Calculated properties

reaction of adsorbed cyclo[C(CHC)CHCHCHCHCH] with adsorbed O to adsorbed cyclo[C(CHC)CHCCHCHCH] and OH on Ru(0001)
functional: r2SCAN+rVV10//rev-vdW-DF2
remark: the same calculation in rev-vdW-DF2 missed its lab check
Ea relative to separately adsorbed reactants: 1.88 eV

bimolecular surface reaction of WOF4 and AlH2 adsorbates to WOF3 and AlH2F adsorbates on the (110) face of tungsten
functional: rev-vdW-DF2
remark: this method missed its lab check
Ea relative to separately adsorbed reactants: 0.26 eV